formula	space group	theory	lowest optical phonon at the zone centre (negative if imaginary) [cm⁻¹]
ZnSn₂S₃	I4/mmm	rVV10	-133.1